Computed values

intermetallic CrRh$_2$Pd [R$\bar{3}$m] | r2SCAN meta-GGA | average volume of chromium atoms by Bader partitioning 10.2 Å3 | average volume of rhodium atoms by Bader partitioning 15.2 Å3 | average volume of palladium atoms by Bader partitioning 14.8 Å3
potassium cobalt selenide K$_6$CoSe$_4$ [P6$_3$mc] | r²SCAN+rVV10 | average volume of potassium atoms by Bader partitioning 22.7 Å3 | average volume of cobalt atoms by Bader partitioning 14.7 Å3 | average volume of selenium atoms by Bader partitioning 45.2 Å3
intermetallic Ca$_2$Mn$_2$Ni$_{15}$ [R$\bar{3}$m] | r2SCAN meta-GGA | average volume of calcium atoms by Bader partitioning 12.2 Å3 | average volume of manganese atoms by Bader partitioning 11.2 Å3 | average volume of nickel atoms by Bader partitioning 12.9 Å3
Fr2LiCmBr6 [Fm-3m] | r²SCAN+rVV10 | average volume of francium atoms by Bader partitioning 42.9 Å3 | average volume of lithium atoms by Bader partitioning 3.9 Å3 | average Bader volume of Cm 19.6 Å3 | average volume of bromine atoms by Bader partitioning 39.0 Å3
intermetallic SrPt$_2$Ga [R$\bar{3}$m] | r2SCAN meta-GGA | average volume of strontium atoms by Bader partitioning 17.2 Å3 | average volume of platinum atoms by Bader partitioning 22.9 Å3 | average volume of gallium atoms by Bader partitioning 13.6 Å3
calcium magnesium iridium germanide Ca$_2$MgIr$_4$Ge$_3$ [P$\bar{4}$m2] | r2SCAN meta-GGA | average volume of calcium atoms by Bader partitioning 13.1 Å3 | average volume of magnesium atoms by Bader partitioning 5.5 Å3 | average volume of iridium atoms by Bader partitioning 25.4 Å3 | average volume of germanium atoms by Bader partitioning 16.0 Å3
zirconium selenide Zr$_5$Se$_8$ [Cm] | r²SCAN+rVV10 | average volume of zirconium atoms by Bader partitioning 14.3 Å3 | average volume of selenium atoms by Bader partitioning 29.4 Å3
C17H11NO [Pc] | r²SCAN+rVV10 | average volume of carbon atoms by Bader partitioning 10.4 Å3 | average volume of hydrogen atoms by Bader partitioning 6.5 Å3 | average volume of oxygen atoms by Bader partitioning 14.7 Å3 | average volume of nitrogen atoms by Bader partitioning 21.5 Å3
intermetallic Ti$_2$Ni$_3$Al [Cmmm] | r2SCAN meta-GGA | average volume of titanium atoms by Bader partitioning 9.5 Å3 | average volume of nickel atoms by Bader partitioning 16.6 Å3 | average volume of aluminum atoms by Bader partitioning 8.8 Å3
ordered Sr$_{0.25}$Ca$_{0.75}$Al$_2$ [R3m] | r2SCAN meta-GGA | average volume of strontium atoms by Bader partitioning 19.0 Å3 | average volume of calcium atoms by Bader partitioning 14.8 Å3 | average volume of aluminum atoms by Bader partitioning 24.8 Å3
Sc2GaAl [P4/mmm] | r2SCAN meta-GGA | average volume of scandium atoms by Bader partitioning 12.4 Å3 | average volume of gallium atoms by Bader partitioning 25.1 Å3 | average volume of aluminum atoms by Bader partitioning 25.6 Å3
intermetallic Pd$_6$PtSn$_{12}$ [R$\bar{3}$] | r2SCAN meta-GGA | average volume of palladium atoms by Bader partitioning 22.6 Å3 | average volume of platinum atoms by Bader partitioning 27.1 Å3 | average volume of tin atoms by Bader partitioning 23.9 Å3